DFT results

Within DFT (r2SCAN), CuGaS<sub>2</sub> [Cc] is found to have a bulk modulus of 86 GPa. In the lab, CuGaS2 (chalcopyrite, I-42d) shows a bulk modulus of 96 GPa.

Within DFT-PBEsol, NaHgBiS<sub>4</sub> [I-4] is found to have a bulk modulus of 13 GPa.

Within PET-OMat-S (machine-learned potential), WNb2CN2 [Amm2] is found to have a bulk modulus of 332 GPa.

Within PET-OMat-S (machine-learned potential), TaTiSn<sub>2</sub>C<sub>4</sub> [P3m1] is found to have a bulk modulus of 140 GPa.

Within EAM (force field), Ti<sub>2</sub>MoNi [P4/mmm] is found to have a bulk modulus of 139 GPa.

Within DFT-PBEsol, Nb5Fe [Cmmm] is found to have a bulk modulus of 198 GPa.

Within DFT-PBEsol, CsRb<sub>3</sub>Na<sub>2</sub>P<sub>2</sub> [P3m1] is found to have a bulk modulus of 14 GPa.

CdZn4S4Se [R3m] was studied in PET-OMAD-S (machine-learned potential), where its bulk modulus equals 68 GPa.